First-principles data

crystal  symmetry  case  functional  mean atomic volume [A^3/atom]
KMgCuTe2  P2/c  -  PBEsol  30.4
YZnIn2  P4/nmm  -  PET-OMAD-S (machine-learned potential)  22.4
Ta2IrAl5  C2/m  -  r2SCAN+D3(BJ)-ATM  15.6
KCrF6  R-3  spins parallel  PBEsol  14.3
Sn3SeTe2  P-3m1  -1% uniaxial deformation along [0001]  PBEsol  29.3
BaCu2FeS4  I-42m  -  SevenNet-0 (machine-learned potential)  21.2
Cu2GeAs2  I-42d  -  PBEsol+D3  18.0
LiBa4Bi3O12  Im-3m  +2% uniaxial deformation along [111]  r2SCAN  15.5